## Ba3MgTa2O9 [P63/mmc, hexagonal], (10-10)-oriented surface
DFT (r2SCAN) results
surface energy per unit area: 1.10 J m-2

## Na2SrI4 [Cmmm], (010) surface
r2SCAN+rVV10 results
surface energy per unit area: 0.23 J m-2

## Cd4BeS5 [I-4, tetragonal], (132)-oriented surface
r2SCAN+rVV10 results
surface energy per unit area: 0.62 J m-2

## Ga2Se5 [C2/m, monoclinic], (20-1)-oriented surface
r2SCAN+rVV10 results
surface energy per unit area: 0.15 J m-2

## Y3N2 [C2/m], (10-1) surface
r2SCAN+rVV10 results
surface energy per unit area: 1.22 J m-2

## Zr27AsTe26 [P-6m2, hexagonal], (10-10)-oriented surface
DFT (r2SCAN) results
surface energy per unit area: 0.85 J m-2

## MgZn4O5 [P3m1, trigonal], (11-20)-oriented surface
r2SCAN+rVV10 results
surface energy per unit area: 1.41 J m-2

## ScFeCo2 [R-3m, rhombohedral], (11-26)-oriented surface
DFT (r2SCAN) results
surface energy per unit area: 2.20 J m-2